Calculated properties

Formula & Case & Theory & Mean atomic charge of Gd from Bader analysis [e] & Mean atomic charge of Hf from Bader analysis [e] & Mean atomic charge of Zr from Bader analysis [e] & Mean atomic charge of O from Bader analysis [e] \\
\hline
Pbcn-phase Hf0.75Zr0.25O2 with Gd substituting 6.25% of the cations, compensated by O vacancies at 1.56% of O sites & stress-free, one quasi-random Hf23Zr7Gd2O63 cell & r2SCAN+rVV10 & 2.21 & 2.73 & 2.70 & -1.37 \\